DFT results

## orthorhombic PbHo2O2 (Cmcm)
HSE06 hybrid DFT results
V/N: 20 Å3/atom

## LaGaSn (Cmcm)
r2SCAN meta-GGA results
width of the photon-energy interval showing hyperbolic behaviour: 0.00 eV
C* value in CIELAB colour space: 4
color coordinate L*: 74
CIELAB red–green component: 3
b* component in CIE L*a*b* color space: -2.5
minimum principal-axis plasma energy ħω_p,min: 2.05 eV

## spinel AgIn5S8, start: HSE06
G0W0 from HSE06 results
lowest direct QP gap from one-shot GW starting from HSE06: 1.37 eV
smallest vertical gap relative to the band gap Eg, both from HSE06-based G₀W₀: 0.05 eV

## rhombohedral Ti4C3O (01-15) surface (R-3m)
r2SCAN meta-GGA results
surface energy σ: 1.9 J m-2

## rhombohedral ordered AgIn0.5Ga0.5O2 (R-3m)
r2SCAN meta-GGA results
V/N: 13 Å3/atom

## tetragonal ordered Hf0.2Zr0.8N (I4/m)
r2SCAN meta-GGA results
magnetic moment per atom: 0.0 μB per atom

## orthorhombic V4C3 (Cmmm)
r2SCAN meta-GGA results
plasma frequency anisotropy ωp,mid/ωp,max along the principal axes: 0.80
solar absorptance of a flat surface: 42 %
light transmittance τv of a layer of thickness 10 nm under daylight illumination: 20 %
plasmonic quality factor −ε1/ε2 at 633 nm: 0.00
reflectivity R(λ = 633 nm): 55 %
difference in reflectivity between polarization directions at a wavelength of 633 nm: 3 points

## trigonal CaAs2O6 (P-31m)
r2SCAN meta-GGA results
theoretical minimum direct band gap: 4.72 eV

## Ca2GeO4 (Imma), temperature: 300, mass of: Ca, mass: 24.3
Boltzmann equation in r2SCAN, with Ca's mass set to 24.3 results
off-diagonal share of the phonon thermal conductivity at 300 K from r2SCAN Boltzmann transport with one atomic species assigned a different mass: 8.80 %
four-phonon contribution to the total scattering rate of heat-carrying phonons at 300 K with one element's mass modified (BTE, r2SCAN): 3.2 %
Λ50 at 300 K (phonon BTE, r2SCAN, mass of one element changed): 46.4 nm
κL along a at 300 K (BTE, r2SCAN, one element's mass modified): 10.11 W/(m·K)
phonon thermal conductivity along the b axis at T = 300 K from r²SCAN Boltzmann transport calculations with the mass of one atomic species modified: 7.59 W/(m·K)
c-axis lattice thermal conductivity at 300 K from the Boltzmann transport equation in r2SCAN with the atomic mass of one element altered: 7.33 W/(m·K)

## orthorhombic Sn2MoO6 (Cmmm)
HSE06 hybrid DFT results
ε∞: 4.65
minimum optical phonon frequency at q = 0: -333 cm-1
highest Γ-point phonon frequency including LO–TO splitting: 777 cm-1

## Ni4P3S5 (R3)
r2SCAN meta-GGA results
shear elastic modulus: 68 GPa
Young's modulus: 169 GPa

## tetragonal Li2LaTa2O7 (100) surface (I4/mmm)
r2SCAN meta-GGA results
surface energy σ: 1.1 J m-2

## tetragonal CdIn2SiAs4 (I-42m)
HSE06+D3 results
theoretical band gap: 1.2 eV

## Bi4(P2Se6)3 (P21/c)
r2SCAN+rVV10 results
heat of formation: -0.2 eV atom⁻¹

## orthorhombic CaZrO3
r2SCAN meta-GGA results
aa component of the lattice thermal conductivity tensor at 300 K (BTE with r2SCAN force constants): 3.98 W/(m·K)
lattice thermal cond. κ_latt ∥ b (T = 300 K, r2SCAN, Boltzmann eq.): 4.58 W/(m·K)
phonon thermal conductivity along the c axis at 300 K from r2SCAN Boltzmann transport calculations: 4.45 W/(m·K)
mean free path above which phonons carry half of the heat at 300 K (Boltzmann transport, r²SCAN): 25.5 nm
lattice contribution to the thermal conductivity at 300 K (directional average, single isotope per element, r2SCAN + BTE): 4.37 W/(m·K)
4ph scattering rate Γ_4ph normalised by the total rate for heat-carrying modes at 300 K (BTE with r2SCAN force constants): 14.8 %
measured: thermal conductivity 4.6 W/(m K) (commercial dielectric ceramic grade)

## antiperovskite Co3SnC
OFR2 results
heat of formation: 0.0 eV atom⁻¹